We ran AM05 on rhombohedral Ba$_2$BiTaO$_6$ and found that its energy relative to the Pmm2 structure is -114.5 meV/atom.